| Crystal | System | Functional | Remark | Result |
|---|---|---|---|---|
| amorphous HfO2 and amorphous SiO2 between TiN(001) electrodes with 1.7 more O per nm² | Si atom (bonded to 3 O at 1.60 to 1.61 Å and 1 F at 1.63 Å; bonded to the added F; 3.6 Å into the amorphous SiO2 from the electrode's outer plane) at F on O's site (2.1 Å into the amorphous SiO2 from the electrode's outer plane) in a stack | LAK ΔSCF on r2SCAN geometries | atoms' shifts narrowly missed their lab check; one small model of the interface; the frozen core made Si's shifts 12% too large in test molecules | change in the same atom's Si 2p binding energy on introducing the defect 1.44 eV |
| amorphous 2:1:1 indium-gallium-zinc oxide | Ga atom (bonded to 4 O; 3.95 Å from the defect) at an O vacancy (charge 0; the missing O was bonded to 2 In and 2 Zn; nearest metals Zn at 1.6 Å, In at 1.9 Å, In at 2.2 Å, Zn at 2.4 Å and In at 3.5 Å) | r²SCAN | not checked against measurements; a learned potential made the glass; with the core hole its sign may differ | initial-state Ga 1s core-level shift (CLS) from the mean Ga binding energy in the defect-free film 0.09 eV; initial-state ΔBE(Ga 1s) vs. the same atom without the defect 0.15 eV |
| gas-phase reaction RuO4 + Si(CH3)(OSiH3)3 → RuO3(OSi(OSiH3)3)(CH3) | second reactant: a molecular model of a methyl; surface modeled: a low-k organosilicate | ωB97X-D3(BJ) | spin-contaminated | entropy of activation at 298 K and 1 bar (singlet pathway, from separated reactants) -181.7 J/(mol K); ΔZPVE from the separated reactants to the singlet TS -1.2 kJ mol⁻¹ |
| a free-standing (0001) film of 6 cation layers cut from wurtzite (P63mc) AlN | 2×2 cell, with 3 × (OH⁻ added on the positive face and H⁺ added on the negative face) per 33 Å² cell | r2SCAN+rVV10 | not checked against measurements | mean cation–O bond length for 3-coordinate O on the positively polarized surface 1.90 Å; mean QTAIM charge of O with 3 nearest-neighbour cations at the polarisation's positive face -1.69 e |